DFT-r2SCAN gives Mg at the (114)[1$\bar{1}$0] Σ9 STGB of bcc W (substitutional (W replaced), solute loading 1.17 atoms per nm²) a shortest Mg-W distance of 2.82 Å, a Bader charge of the Mg solute of 1.60 e and an expansion normal to the boundary, relative to the clean one of 0.03 Å.